Calculated properties

With r2SCAN+rVV10, we obtain for a (110)-oriented A15 Ta3Sb surface a WF of 4.33 eV.